Simulation summary

We ran HSE06+D3 on ordered In0.125Ga0.875Te0.25Se0.75 in P3m1 (biaxial ε_∥ = +0.8%, (0001) plane) and found that its computed minimum vertical band gap is 0.837 eV, its elastic strain energy is 0.953 meV/atom and its mean biaxial stress (tension positive) is 0.736 GPa.
When Sc4PdPt2Ga intermetallic in R-3m is calculated with DFT (PBEsol), the cell volume per atom is 17.6 A^3/atom.